Simulation summary

Task: estimate the PET-OMat-S (machine-learned potential) result for CuAl2PSe2 (I-4m2).
Answer: frequency of the lowest Γ-point optical mode (negative values denote imaginary frequencies) 67.39 cm⁻¹, average κ_L at 300 K 6.661 W/(m K), basal-plane (⊥ c) lattice thermal conductivity at T = 300 K 8.108 W/(m K) and average κ_L at 300 K (isotopically pure) 6.759 W/(m K)

Q: What does SevenNet-l3i5 (machine-learned potential) give for Ni2In (Fd-3m)?
A: The frequency of the lowest Γ-point optical mode (negative values denote imaginary frequencies) is 47.97 cm⁻¹.